gas-phase dissociative ionization e⁻ + IrCp2 → IrCp + Cp⁺ + 2 e⁻ | ωB97M-V//ωB97X-D3(BJ) (remark: not checked against measurements) | 0 K thermochemical limit for the reaction: 12.89 eV
gas-phase dissociative electron attachment e⁻ + Mo(NtBu)F2 → Mo(NtBu)F + F⁻ | PBE0-D3(BJ)//ωB97X-D3(BJ) (remark: not checked against measurements) | 0 K thermochemical limit for the reaction: 1.99 eV
dissociative electron attachment to gas-phase Bi(SH)₂ forming SH⁻ and Bi(SH) | ωB97M-V//ωB97X-D3(BJ) (remark: not checked against measurements) | 0 K thermochemical limit for the reaction: -0.27 eV
gas-phase negative ion formation via e⁻ + TeO₂F → TeO₂ + F⁻ | ωB97M-V//ωB97X-D3(BJ) (remark: not checked against measurements) | 0 K thermochemical limit for the reaction: -0.75 eV